Calculated properties

Task: estimate the r2SCAN meta-GGA result for beryllium telluride (BeTe) (F-43m) (under [100] uniaxial tensile stress) (remark: past the first instability in r2SCAN).
Answer: d(Be–Te) of the most stretched bond at tensile strain ε = 45% 2.824 angstrom, d(Be–Te) of the most stretched bond at tensile strain ε = 47.5% 2.849 angstrom, d(Be–Te) of the most stretched bond at tensile strain ε = 50% 2.875 angstrom and d(Be–Te) of the most stretched bond at tensile strain ε = 52.5% 2.895 angstrom